DFT results

| formula | symmetry | system | functional | remark | result |
|---|---|---|---|---|---|
| Ca$_2$MnBr$_6$ | C2/m | - | SCAN | doubtful | hole eff. mass (directional harmonic avg.) 1.158 m_e |
| In$_3$Ga$_4$Ge$_2$ | P$\bar{6}$2m | - | PBEsol | - | lowest zone-center optical phonon frequency (negative if imaginary) 32.29 cm⁻¹ |
| AgSeO3 | P21/m | two-dimensional crystal, number of layers: 1 | rVV10 | - | work function φ 6.1 eV |
| ScGa$_5$Al$_2$N$_8$ | Cm | Sn dopant on a Ga site (Sn$_{\mathrm{Ga}}$) (site 5 of 5), 1 out of 10 | HSE06 | doubtful: it includes the strain energy of another functional's geometry | substitution energy 3.7 eV |
| wurtzite zinc oxide | - | - | PBEsol | - | 50th-percentile optical transition energy 6.263 eV |
| BeZnTe$_2$ | I$\bar{4}$2d | (110) face, t$_{film}$ = 6.2 Å | HSE06 | - | mean nearest-neighbor separation 2.439 Å; film thickness t from the outermost nuclear positions 4.690 Å; shortest interatomic distance 2.360 Å |
| MgPtIn | I4mm | (100) surface, 8.7 Å film | LDA | - | calculated band-gap energy 0.0 eV |
| CsOsF6 | R-3m | - | LDA | - | max. atomic spin moment m$_s$ 1.927 Bohr magnetons |
| copper thiophosphate (Cu$_3$PS$_4$) | I$\bar{4}$2m | - | HSE06 | - | calculated width of the largest electronic gap close to E$_F$ 2.236 eV; calculated energy gap between occupied and unoccupied states 2.236 eV |
| Nb$_2$Co$_2$In | P4/mbm | (100) face, t$_{film}$ = 7.0 Å | HSE06 | - | calculated band-gap energy 0.0 eV |
| lead(II) oxide (PbO) | P4/nmm | Re dopant on a Pb site (Re$_{\mathrm{Pb}}$), 1 out of 16 | HSE06 | - | total spin moment m$_s$ of the cell 3 Bohr magnetons; max. atomic spin moment m$_s$ 1.352 Bohr magnetons |
| Ga3Al5P7As | R3m | neutral Ga interstitial, 48-atom cell | r2SCAN | doubtful | total spin moment m$_s$ of the cell 0.214 Bohr magnetons; max. atomic spin moment m$_s$ 0.010 Bohr magnetons |